First-principles data

Within r2SCAN+rVV10, a free-standing (111) film of 2 cation layers cut from polar orthorhombic (Pca21) HfO2 (polar axis c, bare) (remark: not checked against measurements) is found to have a polar displacement in the film's middle as a share of the bulk's (along the bulk's direction) of 64 %, a polar displacement of the cations relative to the anions in the film's middle (in-plane magnitude) of 0.208 Å and a polar displacement of the cations relative to the anions in the film's middle (toward the positive face) of 0.026 Å. an isolated slab with 5 metal-atom layers built from bulk ferroelectric Pca21 ZrO2 in the (111) orientation (polarization along c, fluorine substituted for oxygen 2:1 on both surfaces, 4 O replaced per surface per 46 Å² cell) was studied in r2SCAN+rVV10 (remark: not checked against measurements), where its polar displacement in the film's middle as a share of the bulk's (along the bulk's direction) equals 68 %, its polar displacement of the cations relative to the anions in the film's middle (in-plane magnitude) equals 0.201 Å and its polar displacement of the cations relative to the anions in the film's middle (toward the positive face) equals 0.061 Å.